1. VSiO2 (space group No. 166): SevenNet-l3i5 (machine-learned potential) G_Hill 150.4 GPa, Hill-averaged Young's modulus 393.4 GPa, elastic stiffness constant C11 409.1 GPa, elastic stiffness constant C12 208.8 GPa, elastic stiffness constant C13 109.3 GPa, elastic stiffness constant C33 1870 GPa
2. CuAlSeS (space group No. 9): Hartree-Fock G_Hill 28.59 GPa, Hill-averaged Young's modulus 72.36 GPa, highest phonon frequency at q = 0 for the cell used in the calculation 433.0 cm-1, formation energy referenced to the I-42d phases of CuAlSe2 and CuAlS2 6.555 meV atom⁻¹, Poisson's ratio (Voigt–Reuss–Hill average) 0.265, speed of sound (longitudinal, polycrystalline) 4.951 km/s
3. SrPt3Si2 (space group No. 191): SevenNet-0 (machine-learned potential) G_Hill 23.66 GPa, Hill-averaged Young's modulus 67.16 GPa, elastic stiffness constant C11 154.2 GPa, elastic stiffness constant C12 124.0 GPa, elastic stiffness constant C13 126.3 GPa, elastic stiffness constant C33 195.1 GPa
4. Hg5S2Se3 (space group R3m): Stillinger-Weber (force field) G_Hill 20.73 GPa, Hill-averaged Young's modulus 55.56 GPa, elastic stiffness constant C11 88.42 GPa, elastic stiffness constant C12 44.46 GPa, elastic stiffness constant C13 40.93 GPa, elastic stiffness constant C33 91.05 GPa
5. ZrAgGe2 (space group No. 129): DFT-PBEsol G_Hill 69.01 GPa, Hill-averaged Young's modulus 174.2 GPa, elastic stiffness constant C11 202.5 GPa, elastic stiffness constant C12 102.0 GPa, elastic stiffness constant C13 80.02 GPa, elastic stiffness constant C33 175.6 GPa
6. Mg2Be4S3Se3 (space group No. 156): PET-MAD-S 1.6 (machine-learned potential) G_Hill 36.49 GPa, Hill-averaged Young's modulus 93.09 GPa, elastic stiffness constant C11 121.4 GPa, elastic stiffness constant C12 43.79 GPa, elastic stiffness constant C13 33.47 GPa, elastic stiffness constant C33 159.6 GPa
7. AuPO4 (gold(III) phosphate) (space group No. 82): PET-MAD-S 1.6 (machine-learned potential) G_Hill 49.01 GPa, Hill-averaged Young's modulus 118.5 GPa, elastic stiffness constant C11 246.2 GPa, elastic stiffness constant C12 -53.96 GPa, elastic stiffness constant C13 46.17 GPa, elastic stiffness constant C33 73.82 GPa
8. NbIrLi (space group No. 189): PET-OMat-S (machine-learned potential) G_Hill 44.86 GPa, Hill-averaged Young's modulus 123.4 GPa, elastic stiffness constant C11 232.7 GPa, elastic stiffness constant C12 131.0 GPa, elastic stiffness constant C13 123.5 GPa, elastic stiffness constant C33 264.9 GPa
9. ZrMnCoGe (space group F-43m): PET-OMat-S (machine-learned potential) G_Hill 88.01 GPa, Hill-averaged Young's modulus 228.1 GPa, elastic stiffness constant C11 331.6 GPa, elastic stiffness constant C12 113.6 GPa, elastic stiffness constant C44 76.26 GPa, Poisson's ratio (Voigt–Reuss–Hill average) 0.296
10. MgIn2SnN4 (space group No. 121): PET-OMat-S (machine-learned potential) G_Hill 59.68 GPa, Hill-averaged Young's modulus 153.3 GPa, elastic stiffness constant C11 164.7 GPa, elastic stiffness constant C12 93.65 GPa, elastic stiffness constant C13 95.90 GPa, elastic stiffness constant C33 164.4 GPa
11. YSc2GaC (space group No. 123): SevenNet-l3i5 (machine-learned potential) G_Hill 51.79 GPa, Hill-averaged Young's modulus 129.9 GPa, elastic stiffness constant C11 195.6 GPa, elastic stiffness constant C12 56.48 GPa, elastic stiffness constant C13 31.73 GPa, elastic stiffness constant C33 168.7 GPa
12. K2HfWO6 (space group No. 225): DFT-PBEsol G_Hill 116.8 GPa, Hill-averaged Young's modulus 290.3 GPa, elastic stiffness constant C11 417.3 GPa, elastic stiffness constant C12 72.80 GPa, elastic stiffness constant C44 89.69 GPa
13. TiPdPt (space group No. 194): PET-OMAD-S (machine-learned potential) G_Hill 60.72 GPa, Hill-averaged Young's modulus 165.5 GPa, elastic stiffness constant C11 313.5 GPa, elastic stiffness constant C12 186.3 GPa, elastic stiffness constant C13 116.0 GPa, elastic stiffness constant C33 353.4 GPa
14. Ti3PtS4Se2Te2 (space group No. 1): rVV10 G_Hill 18.35 GPa, Hill-averaged Young's modulus 46.78 GPa, Poisson's ratio (Voigt–Reuss–Hill average) 0.275
15. CsKLi2S2 (space group No. 99): MACE-MPA-0 (machine-learned potential) G_Hill 15.36 GPa, Hill-averaged Young's modulus 38.02 GPa, elastic stiffness constant C11 54.64 GPa, elastic stiffness constant C12 8.49 GPa, elastic stiffness constant C13 16.15 GPa, elastic stiffness constant C33 30.90 GPa
16. TiNbRu4Rh2Al4 (space group C2/m): MACE-MPA-0 (machine-learned potential) G_Hill 112.6 GPa, Hill-averaged Young's modulus 290.4 GPa, highest phonon frequency at q = 0 for the cell used in the calculation 315.8 cm-1, formation energy referenced to the Cmmm phases of TiRu2RhAl2 and NbRu2RhAl2 -6.980 meV atom⁻¹, Poisson's ratio (Voigt–Reuss–Hill average) 0.290, speed of sound (longitudinal, polycrystalline) 6.745 km/s
17. Sc4FeRu3 (space group No. 229): DFT-HSE06 (remark: doubtful) G_Hill 8.80 GPa, Hill-averaged Young's modulus 25.85 GPa, highest phonon frequency at q = 0 for the cell used in the calculation 305.9 cm-1, formation energy referenced to the Pm-3m phases of ScFe and ScRu -45.52 meV atom⁻¹, Poisson's ratio (Voigt–Reuss–Hill average) 0.470, speed of sound (longitudinal, polycrystalline) 4.800 km/s
18. LaSnSbS6 (space group P312): MACE-MPA-0 (machine-learned potential) G_Hill 13.41 GPa, Hill-averaged Young's modulus 37.18 GPa, elastic stiffness constant C11 80.24 GPa, elastic stiffness constant C12 50.89 GPa, elastic stiffness constant C13 38.61 GPa, elastic stiffness constant C33 75.07 GPa
19. Mg3Zn2Se2Te3 (space group R3m): PET-OMat-S (machine-learned potential) G_Hill 15.61 GPa, Hill-averaged Young's modulus 41.40 GPa, elastic stiffness constant C11 63.26 GPa, elastic stiffness constant C12 28.22 GPa, elastic stiffness constant C13 24.97 GPa, elastic stiffness constant C33 74.64 GPa
20. AgSeO3 (space group No. 2): rVV10 G_Hill 9.12 GPa, Hill-averaged Young's modulus 24.85 GPa, Poisson's ratio (Voigt–Reuss–Hill average) 0.362
21. Pb3Sn2S4Se (space group R3m): DFT-PBEsol G_Hill 32.74 GPa, Hill-averaged Young's modulus 82.89 GPa, elastic stiffness constant C11 100.5 GPa, elastic stiffness constant C12 30.39 GPa, elastic stiffness constant C13 46.16 GPa, elastic stiffness constant C33 84.80 GPa
22. CsBeAs (space group No. 12): PET-MAD-S 1.6 (machine-learned potential) G_Hill 12.57 GPa, Hill-averaged Young's modulus 32.24 GPa, Poisson's ratio (Voigt–Reuss–Hill average) 0.283, speed of sound (longitudinal, polycrystalline) 3.185 km/s, isotropic aggregate V_S 1.753 km/s, θ_D^el 188.6 K
23. Ir6Al2B (space group No. 225): PET-MAD-S 1.6 (machine-learned potential) G_Hill 122.6 GPa, Hill-averaged Young's modulus 319.6 GPa, elastic stiffness constant C11 432.0 GPa, elastic stiffness constant C12 190.8 GPa, elastic stiffness constant C44 123.9 GPa, Poisson's ratio (Voigt–Reuss–Hill average) 0.304
24. Ti3HfCN3 (space group P4/mmm): GFN1-xTB (tight binding) G_Hill 116.6 GPa, Hill-averaged Young's modulus 297.8 GPa, elastic stiffness constant C11 426.5 GPa, elastic stiffness constant C12 142.9 GPa, elastic stiffness constant C13 120.1 GPa, elastic stiffness constant C33 388.0 GPa
25. Ta3Nb2 (space group No. 166): PET-OMat-S (machine-learned potential) G_Hill 24.82 GPa, Hill-averaged Young's modulus 71.15 GPa, elastic stiffness constant C11 206.7 GPa, elastic stiffness constant C12 157.6 GPa, elastic stiffness constant C13 166.5 GPa, elastic stiffness constant C33 210.3 GPa
26. InGa2Al3As4BiSb (space group No. 8): MACE-MPA-0 (machine-learned potential) G_Hill 24.17 GPa, Hill-averaged Young's modulus 62.82 GPa, highest phonon frequency at q = 0 for the cell used in the calculation 320.2 cm-1, formation energy referenced to the Cm phases of InGa2Al3As4Sb2 and InGa2Al3As4Bi2 3.255 meV atom⁻¹, Poisson's ratio (Voigt–Reuss–Hill average) 0.299, speed of sound (longitudinal, polycrystalline) 4.137 km/s
27. Cd2Si (space group Fm-3m): PET-OMAD-S (machine-learned potential) G_Hill 15.06 GPa, Hill-averaged Young's modulus 41.90 GPa, elastic stiffness constant C11 83.53 GPa, elastic stiffness constant C12 54.61 GPa, elastic stiffness constant C44 15.47 GPa, Poisson's ratio (Voigt–Reuss–Hill average) 0.391
28. RhAu2Zn3 (space group No. 123): MACE-MPA-0 (machine-learned potential) G_Hill 29.72 GPa, Hill-averaged Young's modulus 82.78 GPa, elastic stiffness constant C11 150.6 GPa, elastic stiffness constant C12 115.4 GPa, elastic stiffness constant C13 122.8 GPa, elastic stiffness constant C33 135.5 GPa
29. InGa5As5Sb (space group P3m1): PET-OMat-S (machine-learned potential) G_Hill 31.73 GPa, Hill-averaged Young's modulus 79.44 GPa, elastic stiffness constant C11 98.52 GPa, elastic stiffness constant C12 37.55 GPa, elastic stiffness constant C13 22.54 GPa, elastic stiffness constant C33 117.9 GPa
30. CsMg4Bi3 (space group No. 123): MACE-MPA-0 (machine-learned potential) G_Hill 11.05 GPa, Hill-averaged Young's modulus 28.17 GPa, elastic stiffness constant C11 42.93 GPa, elastic stiffness constant C12 14.43 GPa, elastic stiffness constant C13 13.65 GPa, elastic stiffness constant C33 24.97 GPa
31. WPd2 (space group Immm): PET-OMAD-S (machine-learned potential) G_Hill 114.1 GPa, Hill-averaged Young's modulus 297.0 GPa, Poisson's ratio (Voigt–Reuss–Hill average) 0.301, speed of sound (longitudinal, polycrystalline) 5.169 km/s, isotropic aggregate V_S 2.755 km/s, θ_D^el 374.9 K
32. FrRb2Ag3P2 (space group R-3m): PET-MAD-S 1.6 (machine-learned potential) G_Hill 9.53 GPa, Hill-averaged Young's modulus 25.21 GPa, elastic stiffness constant C11 37.74 GPa, elastic stiffness constant C12 16.35 GPa, elastic stiffness constant C13 16.77 GPa, elastic stiffness constant C33 37.87 GPa